DFT results

When MgZnGeO<sub>4</sub> (Imma, orthorhombic) is calculated with MN15, the average volume per atom is 10 Å³/atom.
When Sn<sub>2</sub>NbTe<sub>2</sub> (I4/mmm, tetragonal) is calculated with rVV10, the N(E) within ~0.2 eV of E<sub>F</sub> is 0.640 states/eV per atom, the Voigt–Reuss–Hill shear modulus is 22.12 GPa, the Young's modulus (Voigt–Reuss–Hill average) is 56.41 GPa, the elastic constant C<sub>11</sub> is 97.03 GPa, the elastic constant C<sub>12</sub> is 33.32 GPa and the elastic constant C<sub>13</sub> is 19.48 GPa.
We ran DFT-HSE06 on Cd<sub>2</sub>OSe (I-42d, tetragonal) and found that its average volume per atom is 22 Å³/atom.
We ran SevenNet-0 (machine-learned potential) on CaCdAsH (P6<sub>3</sub>mc, hexagonal) (remark: without LO-TO splitting) and found that its top zone-centre optical mode is 1145 1/cm.
When MgNi<sub>2</sub>O<sub>3</sub> (C2/m, monoclinic) is calculated with DD-r²SCANH, the total magnetic moment per atom is 0.0 μ_B/atom.
When Cs<sub>2</sub>ZnI<sub>3</sub>Cl (Immm, orthorhombic) is calculated with PET-MAD-S 1.6 (machine-learned potential), the compression modulus is 15 GPa.
We ran DFT-PBEsol on ordered Mg<sub>0.5</sub>Hg<sub>0.5</sub>Te (P3m1, trigonal) and found that its Voigt–Reuss–Hill shear modulus is 12.02 GPa, its Young's modulus (Voigt–Reuss–Hill average) is 32.69 GPa, its elastic constant C<sub>11</sub> is 57.11 GPa, its elastic constant C<sub>12</sub> is 33.65 GPa and its elastic constant C<sub>13</sub> is 26.04 GPa.
We ran DFT (LDA) on ScZn3GaSe6 (R3m) (remark: doubtful: it includes the strain energy of another functional's geometry) and found that its formation energy from the elements is -0.8 eV per atom.
When RbLi2YCl6 (R-3, rhombohedral) (at 6 GPa) is calculated with DFT-r2SCAN, the calculated minimum vertical band gap is 5.967 eV.
When CrCu<sub>3</sub>Te<sub>2</sub>Se<sub>2</sub> (Cmm2, orthorhombic) is calculated with optB88-vdW, the total magnetic moment per atom is 0.1 μ_B/atom.
We ran DFT-PBEsol on Cd2MgHg2ZnS6 (Cm) and found that its formation energy from the elements is -0.6 eV per atom.
When CaPdNiP<sub>2</sub> (F222, orthorhombic) is calculated with r²SCAN+rVV10, the average volume per atom is 15 Å³/atom.